DFT results

Compound & Symmetry & Theory & Remark & Result \\
\hline
tetragonal La5AsS4 & I4/mmm & DFT (PBEsol) & - & density 5.89 g/cm³; energy above competing phases 9 meV/atom; states at Fermi level 0.47 per eV per atom \\
(101) orthorhombic TmPtGa surface & Pnma & RPBE & on (101), next to Ga, Pt and Tm & energy of N2's fragments side by side in RPBE 0.06 eV \\
(10-10) hexagonal BaPt surface & P6_3/mmc & r²SCAN+rVV10 & - & work function 1.98 eV \\
(31-1) monoclinic Ho2Mo2C3 surface & C2/m & r2SCAN meta-GGA & - & adsorption energy of H by r2SCAN -1.13 eV; adsorption energy of OH by r2SCAN -2.432 eV; adsorption energy of H less that of OH by r2SCAN 1.30 eV \\